Simulation summary

Cs2HgSnTe4 (I-42m, tetragonal) was studied in PBEsol-1/2, where its E_g^dir − E_g (PBEsol-1/2) equals 0.31 eV.